We ran r²SCAN+rVV10 with HSE06 band edges on the P-3m1 Pr2O2Se(0001)/P4/nmm PbBrF(001) heterojunction (remark: 4f levels left out) and found that its electron barrier from PbBrF into Pr2O2Se is 2.55 eV.
We ran r²SCAN on BaAg2SiS4 (I222) and found that its r.m.s. amplitude of vibration of silicon parallel to the a axis at 298 K is 0.091 Å, its Si rms displacement from equilibrium along b, ⟨u_b²⟩^(1/2), at 298 K is 0.095 Å, its rms thermal displacement of Si atoms parallel to c at 298 K is 0.100 Å, its r.m.s. amplitude of vibration of sulfur parallel to the a axis at 298 K is 0.103 Å, its S rms displacement from equilibrium along b, ⟨u_b²⟩^(1/2), at 298 K is 0.108 Å and its rms thermal displacement of S atoms parallel to c at 298 K is 0.119 Å.
When the 197Au Mössbauer spectrum of Ag5AuTe4 (C2/m) is calculated with r²SCAN+rVV10, the ΔE_Q(Au) is -2.45 mm/s, the EFG V_zz (Au) is -22.9 ×10²¹ V/m² and the Au-site field-gradient asymmetry parameter is 0.25.
We ran r²SCAN on Ir2Ta5Ti (P-4m2, #115) and found that its modulus of the iridium nuclear quadrupole coupling e²Qq/h is 74.1 MHz and its highest nuclear quadrupole resonance frequency of iridium is 41.1 MHz.
We ran r²SCAN with spin–orbit coupling on electrons in Bi3InTe6 (R3m) (remark: The undoped crystal's own electrons and holes change the coefficient by 10 μV/K or more up to 10¹⁹ per cm³ at 300 K, up to 10¹⁹ at 600 K and up to 10²⁰ at 900 K, and the second set's often at heavier doping and lower temperature too. Those values hang on the gap, and on giving electrons and holes the same relaxation time. r2SCAN usually makes a gap too narrow. HSE06 gives these bands a gap of 0.03 eV) and found that its Seebeck coefficient S at T = 900 K and doping concentration 1e+18 cm⁻³ is -78 μV/K and its Seebeck coefficient S at T = 900 K and doping concentration 1e+21 cm⁻³ is -77 μV/K.
We ran r²SCAN on the 197Au Mössbauer spectrum of NbMnAu2 (P4/mmm) and found that its ΔE_Q(Au) is -0.96 mm/s, its EFG V_zz (Au) is -9.05 ×10²¹ V/m² and its Au-site field-gradient asymmetry parameter is 0.00.
When AuZr4C2Sb (P-6m2, #187) is calculated with r²SCAN, the universal anisotropy index A^U is 0.20.
When Ni6CoFe2Y3 (R-3m, #166) is calculated with r²SCAN, the occupied Y 4d band center relative to the Fermi level is -2.57 eV, the occupied Fe 3d band center relative to the Fermi level is -3.19 eV and the occupied Co 3d band center relative to the Fermi level is -2.20 eV.
When CuGaSnSe4 (I-4) is calculated with r²SCAN+rVV10, the one-dimensional r.m.s. amplitude of vibration of copper atoms at 0 K is 0.053 Å, the one-dimensional r.m.s. amplitude of vibration of gallium atoms at 0 K is 0.045 Å, the one-dimensional r.m.s. amplitude of vibration of tin atoms at 0 K is 0.039 Å and the one-dimensional r.m.s. amplitude of vibration of selenium atoms at 0 K is 0.044 Å.
We ran HSE on FeHg3O2F6 (R-3m, #166) and found that its calculated VBM–CBM gap is 0.9 eV.
When the Mössbauer signal from 193Ir nuclei in IrCaSb2 (P4/nmm, #129) is calculated with r²SCAN, the ΔE_Q(Ir) is -0.61 mm/s, the EFG V_zz (Ir) is -3.95 ×10²¹ V/m² and the Ir-site field-gradient asymmetry parameter is 0.00.
When In5Pt2Zr4 (P2/m, #10) is calculated with r²SCAN, the EFG V_zz (Pt) is 24.9 ×10²¹ V/m² and the Pt-site field-gradient asymmetry parameter is 0.68.
We ran r²SCAN+rVV10 with HSE06 band edges on F-43m GaSb(100) on Pa-3 PtAs2(100) and found that its hole barrier from GaSb into PtAs2 is 0.09 eV and its electron barrier from PtAs2 into GaSb is 0.06 eV.
We ran r²SCAN on K3FeO3 (C2/m) and found that its Weiss temperature θ_W is -283 K.
When the calcium-nitrogen pair (Ca_{Zr}–N_{O}) in monoclinic zirconium(IV) oxide (P21/c, #14) is calculated with r²SCAN (remark: Ca_Zr–N_O(+5) may not be converged; the host may rearrange around Ca_Zr(0)), the binding energy E_b (positive means attraction) for (Ca_{Zr}-N_{O})^{•••••} formed from Ca_{Zr}^{×} + N_{O}^{•••••} is 1.01 eV.
When Cmcm Fe3Al2Si4(010) on top of Pnma Sr3GeO(100) is calculated with r²SCAN+rVV10, the interface dipole Δ is 2.33 eV.